First-principles data

wurtzite HgSe [P63mc], on the lattice of CdSe | LDA | lowest optical phonon at the zone centre (negative if imaginary): 24.29 cm⁻¹
WMo2N3 (tungsten molybdenum nitride) [P6_3/mmc], -2.4% biaxial strain in the (0001) plane | WC | calculated band gap: 0.0 eV
SnGe2Te3 [P1], P1 order with 50% unlike pairs | PBE | volume: 30 Å³/atom
cubic Laves phase lanthanum dialuminide [Fd-3m] | PBEsol | lowest optical phonon at the zone centre (negative if imaginary): 106.5 cm⁻¹